DFT-r2SCAN run on Sr₂Pt₆SiB (space group No. 166) finished: Fermi-level DOS projected onto Sr 4d orbitals (per eV per Sr atom) = 0.16, Fermi-level DOS projected onto Pt 5d orbitals (per eV per Pt atom) = 0.14, Fermi-level DOS projected onto Si 3p orbitals (per eV per Si atom) = 0.18, Fermi-level DOS projected onto B 2p orbitals (per eV per B atom) = 0.18
DFT-r2SCAN run on HfFeSi₂ (space group No. 71) finished: Fermi-level DOS projected onto Hf 5d orbitals (per eV per Hf atom) = 0.43, Fermi-level DOS projected onto Fe 3d orbitals (per eV per Fe atom) = 0.81, Fermi-level DOS projected onto Si 3p orbitals (per eV per Si atom) = 0.14
DFT-r2SCAN run on Y₂IrAg (space group No. 123) finished: Fermi-level DOS projected onto Y 4d orbitals (per eV per Y atom) = 0.59, Fermi-level DOS projected onto Ir 5d orbitals (per eV per Ir atom) = 0.54, Fermi-level DOS projected onto Ag 4d orbitals (per eV per Ag atom) = 0.057
DFT-r2SCAN run on Ba₂In₇Ga (space group No. 115) finished: Fermi-level DOS projected onto Ba 5d orbitals (per eV per Ba atom) = 0.21, Fermi-level DOS projected onto In 5s orbitals (per eV per In atom) = 0.042, Fermi-level DOS projected onto In 5p orbitals (per eV per In atom) = 0.23, Fermi-level DOS projected onto Ga 4s orbitals (per eV per Ga atom) = 0.085, Fermi-level DOS projected onto Ga 4p orbitals (per eV per Ga atom) = 0.27
DFT-r2SCAN run on Cu₃Rh₃S₈ (space group No. 166) finished: Fermi-level DOS projected onto Cu 3d orbitals (per eV per Cu atom) = 0.71, Fermi-level DOS projected onto Rh 4d orbitals (per eV per Rh atom) = 0.82, Fermi-level DOS projected onto S 3p orbitals (per eV per S atom) = 0.91
DFT-r2SCAN run on Y₄GaAsS₂ (space group No. 10) finished: Fermi-level DOS projected onto Y 4d orbitals (per eV per Y atom) = 0.27, Fermi-level DOS projected onto Ga 4s orbitals (per eV per Ga atom) = 0.002, Fermi-level DOS projected onto Ga 4p orbitals (per eV per Ga atom) = 0.34, Fermi-level DOS projected onto As 4s orbitals (per eV per As atom) = 0.001, Fermi-level DOS projected onto As 4p orbitals (per eV per As atom) = 0.073, Fermi-level DOS projected onto S 3p orbitals (per eV per S atom) = 0.039
DFT-r2SCAN run on SrPt₃In₃ (space group No. 176) finished: Fermi-level DOS projected onto Sr 4d orbitals (per eV per Sr atom) = 0.15, Fermi-level DOS projected onto Pt 5d orbitals (per eV per Pt atom) = 0.15, Fermi-level DOS projected onto In 5s orbitals (per eV per In atom) = 0.067, Fermi-level DOS projected onto In 5p orbitals (per eV per In atom) = 0.26
DFT-r2SCAN run on Sr₃Cu₂Ge₃ (space group No. 63) finished: Fermi-level DOS projected onto Sr 4d orbitals (per eV per Sr atom) = 0.46, Fermi-level DOS projected onto Cu 3d orbitals (per eV per Cu atom) = 0.16, Fermi-level DOS projected onto Ge 4s orbitals (per eV per Ge atom) = 0.013, Fermi-level DOS projected onto Ge 4p orbitals (per eV per Ge atom) = 0.77
DFT-r2SCAN run on Hf2Pd2In (space group P4/mbm) finished: Fermi-level DOS projected onto Hf 5d orbitals (per eV per Hf atom) = 0.70, Fermi-level DOS projected onto Pd 4d orbitals (per eV per Pd atom) = 0.14, Fermi-level DOS projected onto In 5s orbitals (per eV per In atom) = 0.022, Fermi-level DOS projected onto In 5p orbitals (per eV per In atom) = 0.27
DFT-r2SCAN run on NaMnZrS₃ (space group No. 63) finished: Fermi-level DOS projected onto Mn 3d orbitals (per eV per Mn atom) = 0.35, Fermi-level DOS projected onto Zr 4d orbitals (per eV per Zr atom) = 0.80, Fermi-level DOS projected onto S 3p orbitals (per eV per S atom) = 0.055
DFT-r2SCAN run on Ce₂ThSi₆ (space group No. 191) finished: Fermi-level DOS projected onto Ce 5d orbitals (per eV per Ce atom) = 0.36, Fermi-level DOS projected onto Ce 4f orbitals (per eV per Ce atom) = 1.50, Fermi-level DOS projected onto Th 6d orbitals (per eV per Th atom) = 0.35, Fermi-level DOS projected onto Th 5f orbitals (per eV per Th atom) = 0.32, Fermi-level DOS projected onto Si 3p orbitals (per eV per Si atom) = 0.17
DFT-r2SCAN run on BaY2Ni4Ga2 (space group C2/m) finished: Fermi-level DOS projected onto Ba 5d orbitals (per eV per Ba atom) = 0.44, Fermi-level DOS projected onto Y 4d orbitals (per eV per Y atom) = 0.72, Fermi-level DOS projected onto Ni 3d orbitals (per eV per Ni atom) = 0.59, Fermi-level DOS projected onto Ga 4s orbitals (per eV per Ga atom) = 0.027, Fermi-level DOS projected onto Ga 4p orbitals (per eV per Ga atom) = 0.60
DFT-r2SCAN run on MnCoRhGa (space group No. 216) finished: Fermi-level DOS projected onto Mn 3d orbitals (per eV per Mn atom) = 0.27, Fermi-level DOS projected onto Co 3d orbitals (per eV per Co atom) = 0.29, Fermi-level DOS projected onto Rh 4d orbitals (per eV per Rh atom) = 0.25, Fermi-level DOS projected onto Ga 4s orbitals (per eV per Ga atom) = 0.024, Fermi-level DOS projected onto Ga 4p orbitals (per eV per Ga atom) = 0.14
DFT-r2SCAN run on Sc₄ZrNi₂Bi (space group No. 140) finished: Fermi-level DOS projected onto Sc 3d orbitals (per eV per Sc atom) = 0.83, Fermi-level DOS projected onto Zr 4d orbitals (per eV per Zr atom) = 1.05, Fermi-level DOS projected onto Ni 3d orbitals (per eV per Ni atom) = 0.29, Fermi-level DOS projected onto Bi 6s orbitals (per eV per Bi atom) = 0.005, Fermi-level DOS projected onto Bi 6p orbitals (per eV per Bi atom) = 0.074
DFT-r2SCAN run on Fe₂CoZn (space group No. 123) finished: Fermi-level DOS projected onto Fe 3d orbitals (per eV per Fe atom) = 0.46, Fermi-level DOS projected onto Co 3d orbitals (per eV per Co atom) = 0.38, Fermi-level DOS projected onto Zn 3d orbitals (per eV per Zn atom) = 0.010
DFT-r2SCAN run on Ru₂FeSi (space group No. 123) finished: Fermi-level DOS projected onto Ru 4d orbitals (per eV per Ru atom) = 0.40, Fermi-level DOS projected onto Fe 3d orbitals (per eV per Fe atom) = 0.35, Fermi-level DOS projected onto Si 3p orbitals (per eV per Si atom) = 0.10